{"compound": "beta-Si3N4", "system": "B at the Si position next to P at the Si position (B_Si–P_Si), charge +1, spin 1/2, about C1 symmetry, nucleus: N with 3 Si at 1.74 Å, 2.83 Å from the atom with the most spin", "method": "HSE06", "net p spin on the atom (in its PAW sphere) [electrons]": 0.064}
{"compound": "theta-Al2O3", "system": "missing Al atom (V_Al), charge +2, spin 3/2, on the Al site with 4 O at a mean 1.77 Å, about C1 symmetry, nucleus: O with 1 O at 1.32 Å and 2 Al at 1.92 to 2.10 Å, 5.35 Å from the atom with the most spin", "method": "HSE06", "remark": "a lower, rearranged state exists; the state is in doubt; the ground state is unsure", "net p spin on the atom (in its PAW sphere) [electrons]": 0.252}
{"compound": "wurtzite AlN", "space_group": "P63mc", "system": "vacancy of N next to interstitial H, charge -1, spin 1/2, about C1 symmetry, nucleus: N with 4 Al at 1.87 to 1.92 Å, 4.8 Å from the atom with the most spin", "method": "HSE06", "net p spin on the atom (in its PAW sphere) [electrons]": 0.024}
{"compound": "monoclinic HfO2", "space_group": "P21/c", "system": "W on Hf's site, charge +1, spin 1/2, about C1 symmetry, nucleus: O with 1 W at 1.91 Å and 2 Hf at 2.15 to 2.19 Å, 1.91 Å from the atom with the most spin", "method": "HSE06", "net p spin on the atom (in its PAW sphere) [electrons]": 0.002}
{"compound": "beta-Ga2O3", "system": "Ge at the Ga position next to a missing Ga atom (Ge_Ga–V_Ga), charge 0, spin 1, on the Ga site with 4 O at a mean 1.84 Å and the Ga site with 4 O at a mean 1.84 Å, about C2h symmetry, nucleus: O with 2 Ga at 1.98 Å, with the most spin, mean of 2 alike", "method": "HSE06", "net p spin on the atom (in its PAW sphere) [electrons]": 0.735}
{"compound": "InGaZnO4", "space_group": "P2/m", "system": "Se on O's site, Ga and Zn ordered in rows, charge +1, spin 1/2, on the O site with 2 Ga and 2 Zn at a mean 2.03 Å, about Cs symmetry, nucleus: O with 2 Ga at 1.88 Å and 1 Zn at 2.03 Å, 2.92 Å from the atom with the most spin", "method": "HSE06", "remark": "this charge is never the stable one", "net p spin on the atom (in its PAW sphere) [electrons]": 0.037}
{"compound": "alpha-quartz SiO2", "space_group": "P3_221", "system": "N at the O position next to Cu in an interstitial position (N_O–Cu_i), charge +1, spin 1/2, about C1 symmetry, nucleus: O with 2 Si at 1.63 to 1.67 Å and 1 Cu at 2.31 Å, 2.31 Å from the atom with the most spin", "method": "HSE06", "net p spin on the atom (in its PAW sphere) [electrons]": 0.034}
{"compound": "monoclinic ZrO2", "system": "N at the O position (N_O), charge 0, spin 1/2, on the O site with 3 Zr at a mean 2.09 Å, about C1 symmetry, nucleus: O with 4 Zr at 2.16 to 2.27 Å, 2.99 Å from the atom with the most spin, mean of 2 alike", "method": "HSE06", "remark": "this charge is never the stable one", "net p spin on the atom (in its PAW sphere) [electrons]": 0.010}
{"compound": "sinoite (Si2N2O)", "system": "O-on-N antisite next to a missing Si atom (O_N–V_Si), charge 0, spin 1/2, about C1 symmetry, nucleus: O with 2 Si at 1.62 to 1.64 Å, 2.73 Å from the atom with the most spin", "method": "HSE06", "net p spin on the atom (in its PAW sphere) [electrons]": 0.010}